Simulation summary

Task: estimate the r²SCAN result for Hg<sub>3</sub>SSe<sub>2</sub> (P-3m1, No. 164) (lattice parameters set to Cd<sub>3</sub>SSe<sub>2</sub> values).
Answer: mean distance to the nearest neighbour 2.795 Å and mean distance from the Hg site to its 6 nearest neighbours 2.808 Å